DFT results

When Ta4Co3Ir3Al6 in C2 is calculated with r2SCAN, the volume is 14.6 Å³ per atom.